DFT results

Task: estimate the r2SCAN+rVV10 + harmonic transition-state theory on rescaled rev-vdW-DF2 geometries and vibrations result for chlorine diffusion from below toward the Rh(110) surface (1.6 Cl nm⁻², emergence from the most stable subsurface site (2.15–4.3 Å deep) to the most stable surface site) (remark: not checked against measurements; metastable, as a structure with a displaced host atom lies over 1 eV lower; a lower route may have been missed).
Answer: common logarithm of the first-order rate constant (s⁻¹) at 200 °C 10.3, common logarithm of the first-order rate constant (s⁻¹) at 300 °C 10.8 and common logarithm of the first-order rate constant (s⁻¹) at 400 °C 11.1

Task: estimate the r2SCAN+rVV10 + harmonic transition-state theory on rescaled rev-vdW-DF2 geometries and vibrations result for inward diffusion of H at the stepped Ru(10-15) surface (the most weakly bound atom of an adsorbed layer of 9.9 H atoms/nm² (10 per cell), with the others left on the surface, from its most stable site on the surface to that up to 2.15 Å deep, no tunneling) (remark: not checked against measurements).
Answer: common logarithm of the first-order rate constant (s⁻¹) at 200 °C -0.1, common logarithm of the first-order rate constant (s⁻¹) at 300 °C 2.2 and common logarithm of the first-order rate constant (s⁻¹) at 400 °C 3.8

Q: What does RPBE + harmonic transition-state theory on rescaled rev-vdW-DF2 geometries and vibrations give for inward diffusion of Si on ferromagnetic Ni (100) (1.8 Si·nm⁻², most stable surface site → most stable 2.15–4.3 Å subsurface site) (remark: not checked against measurements; the saddle leads to a state with a displaced host atom)?
A: The common logarithm of the first-order rate constant (s⁻¹) at 200 °C is -18.9, the common logarithm of the first-order rate constant (s⁻¹) at 300 °C is -13.4 and the common logarithm of the first-order rate constant (s⁻¹) at 400 °C is -9.6.

Task: estimate the transition-state theory on r2SCAN+rVV10 result for the reaction W-O + NH3 → W-NH2 + H-O of one molecule with one W-O bond in a-WO3 (representative 1.7 Å W–O bond, attacked W with 5 O neighbours, leaving O with 1 W neighbours) (remark: not checked against measurements; a learned potential made the glass; its cells are open ones, with large voids; the search is unsure in glasses with a metal; the attacked bond doesn't fully break; no tunnelling or back reaction).
Answer: log₁₀ k (k in s⁻¹, from the reactant complex, 400 °C) 0.4, log₁₀ k_eff (effective rate per bond in s⁻¹, equilibrium with 1 bar gas, 400 °C) 0.4, log₁₀ k (k in s⁻¹, from the reactant complex, 900 °C) 6.1 and log₁₀ k_eff (effective rate per bond in s⁻¹, equilibrium with 1 bar gas, 900 °C) 3.5